At the r2SCAN meta-GGA level, Sc$_\text{Al}$ in tetragonal AlInP$_{2}$ (P-4m2, No. 115) shows a distance from the Sc atom to its nearest neighbour, P (charge 0) of 2.55 Å and a displacement of the Sc atom from the lattice site (charge 0) of 0.01 Å.